Computed values

At the r2SCAN level, solute Ni atoms in RuAl (ruthenium aluminide) (space group Pm3̄m) (rich limits set by the pure elements or spontaneous vacancies, ignoring other compounds) (remark: this method missed its lab check) shows an equilibrium activation energy of diffusion by Ru vacancies, from its most stable site (Ru-rich) of 3.96 eV and an equilibrium activation energy of diffusion by Ru vacancies, from its most stable site (Al-rich) of 2.53 eV.